Calculated properties

PBE run on hafnium diboride [No. 191], lattice parameters set to NbB2 values (remark: without LO-TO splitting) finished: highest optical phonon frequency at Γ = 830 cm^-1
LDA run on AlTiO3 [No. 161] finished: mass density = 4.435 g/cm3, average nearest-neighbor distance ⟨d_NN⟩ = 1.881 angstrom, unit-cell parameter a = 4.913 angstrom, c-axis lattice parameter = 13.20 angstrom, avg. NN distance at the Ti site (6 neighbors) = 2.021 angstrom
rev-vdW-DF2 run on PtSnVSe6 [No. 156] finished: density of electronic states g(E) within roughly 0.2 eV on either side of the Fermi level = 0.371 states/eV per atom, spin polarization ratio near the Fermi energy = 71.63 %, max. atomic spin moment m_s = 1.437 μ_B
MACE-MPA-0 (machine-learned potential) run on NbMoN2 [No. 150] finished: cell volume per atom = 11 A^3/atom
HSE06@PBE run on trigonal selenium, under biaxial strain of +1% in the (0001) plane finished: computed energy gap = 1.1 eV; vs measured: unstrained Se (hexagonal, P3121): band gap 1.74 eV (300 K, direct)
PBE run on Sn3CSi [No. 160] finished: cell volume per atom = 24 A^3/atom
PBE+D3(BJ) run on Mo3ReS8 [Pm], +1.6% biaxial strain in the (001) plane finished: density of electronic states g(E) within roughly 0.4 eV on either side of the Fermi level = 0.265 states/eV per atom, ΔE vs. the undeformed cell = 5.741 meV atom⁻¹, avg. in-plane stress (+ = tension) = 3.266 GPa
PBEsol run on ordered Sn0.5Si0.5C [No. 160], (0001) plane strained biaxially by +2.4%, remaining dimensions unchanged finished: computed E_g (direct) = 2.060 eV